First-principles data

PBEsol predicts that intermetallic PrPt$_{5}$ (P6/mmm, hexagonal) has a density of states within about 0.2 eV of the Fermi level of 2.017 states/eV per atom, a spin polarisation near the Fermi level of 69.41 % and a largest spin moment on one atom of 1.854 μB.
PET-MAD-S 1.6 (machine-learned potential) gives lanthanum lutetium oxide (P$\bar{6}$m2, hexagonal) a lowest optical phonon at the zone centre (negative if imaginary) of 86.50 cm⁻¹, a mean lattice thermal conductivity at 300 K of 11.04 W/(m K), a lattice thermal conductivity across the c axis at 300 K of 9.095 W/(m K), a lattice thermal conductivity along the c axis at 300 K of 14.95 W/(m K) and a mean lattice thermal conductivity at 300 K with a single isotope of each element of 11.05 W/(m K).
HSE06+BSE predicts that ordered SrS$_{0.75}$Se$_{0.25}$ (Pm$\bar{3}$m, cubic) has a refractive index at 589 nm with excitons of 2.428.
LDA gives In4AsSb3 (Pmm2) (remark: without LO-TO splitting) a highest zone-center phonon frequency of 210 cm⁻¹.
PBEsol predicts that Cs2AsF5 (I4mm) has a volume of 22.3 Å³ per atom.
HSE06 predicts that TaTiAu8 (Cmmm) has a density of states within about 0.2 eV of the Fermi level of 0.398 states/eV per atom.
PBEsol gives CsK2Na2H5 (C2/m) a bulk modulus of 12 GPa.
PBEsol predicts that intermetallic HfSc$_{3}$Pd$_{2}$Au$_{6}$ (I4mm, tetragonal) has a bulk modulus of 149 GPa.
LDA gives ordered LaAs$_{0.75}$Sb$_{0.25}$ (Cmmm, orthorhombic) a volume of 29.1 Å³ per atom.
r2SCAN gives intermetallic Ca$_{3}$MgCu$_{2}$ (P4/mmm, tetragonal) (ε$_{biax}$ = -0.5% in the (100) plane) a lattice constant c of 11.83 Å, a density of 3.018 g/cm³, a mean distance to the nearest neighbour of 3.122 Å, a shortest distance from Ca to its first shell of neighbours of 3.040 Å and a longest distance from Ca to its first shell of neighbours of 3.079 Å.
r2SCAN predicts that Cu$_{2}$CdSiSTe$_{2}$Se (Cm, monoclinic) has a lowest optical phonon at the zone centre (negative if imaginary) of 44.94 cm⁻¹.
N12-SX gives BaMgAsF (P4/nmm, tetragonal) (cell parameters taken from BaMgPF) a theoretical band gap of 1.99 eV.